Computed values

Nb24O25 (No. 221), Vac_O^0 defect, under oxygen-rich conditions / DFT (r2SCAN) / E_f 2.90 eV
K12Hg2AsTe5 (R-3m), neutral Te vacancy, Te-rich / r2SCAN+rVV10 / E_f 3.75 eV
Ba2Mg2As2S (No. 166), Vac_S^0 defect, under sulfur-rich conditions / r2SCAN+rVV10 / E_f 5.10 eV
rutile-type cobalt(II) fluoride, Vac_Co^0 defect, under cobalt-rich conditions / r2SCAN+U / E_f 5.24 eV
FeCo2Pt3 (No. 65), Vac_Fe^0 defect, under iron-rich conditions / DFT (r2SCAN) / E_f 1.76 eV
Hf2Sb (No. 139), Vac_Hf^0 defect, under hafnium-rich conditions / DFT (r2SCAN) / E_f 0.77 eV
CaPtSiO5 (No. 2), Vac_O^0 defect, under oxygen-rich conditions / DFT (r2SCAN) / E_f 2.38 eV
Ti24Nb25Ge23 (No. 6), Vac_Nb^0 defect, under niobium-rich conditions / DFT (r2SCAN) / E_f 0.43 eV